DFT results

[HSE06] cubic C (space group Fd-3m, no. 227), substitutional Mo (MoC), spin magnetic moments of 1 and 2 μB in charge states +1 and 0, respectively (remark: such values missed their lab check): emission width at 0 K (electron capture at charge +1) = 0.25 eV, emission width at 0 K (hole capture at charge 0) = 0.14 eV